Calculated properties

compound, space group, case, theory, result
C16H6F4N2O2, P21/c, at 4 GPa, r²SCAN+D3(BJ), calculated minimum direct band gap 1.094 eV
tetragonal K2BiLuF8, "P4/mmm, no. 123", -, r²SCANh, calculated minimum direct band gap 6.741 eV
tetragonal ScLuH4F2, "I4/mmm, no. 139", keeping the LuAlH4F2 lattice, HSE12s, calculated minimum direct band gap 3.509 eV
trigonal AlGa7Te2Se6, "P3m1, no. 156", -1% uniaxial deformation along [1-100], rev-vdW-DF2, calculated minimum direct band gap 0.586 eV
monoclinic Pd2BaS4, "P2_1/m, no. 11", -, HSE06 hybrid DFT, calculated minimum direct band gap 1.972 eV
cubic SnRhZrLi, "F-43m, no. 216", -, DFT-LDA, calculated minimum direct band gap 1.836 eV
K2NiF4-type Ca2SiO4, -, under 4 GPa pressure, GLLB-SC, calculated minimum direct band gap 8.708 eV
tetragonal Ra2SH2, "I4/mmm, no. 139", -, SCAN0, calculated minimum direct band gap 4.228 eV; median optical transition energy 8.193 eV